DFT results

* HgAsP (space group P4₁2₁2), temperature: 600, bands: hse06, carriers: holes, doping: 19: r²SCAN's bands fitted to HSE06's (with spin-orbit coupling) Eg of the adopted band structure in HSE06 with spin-orbit interaction 1.08 eV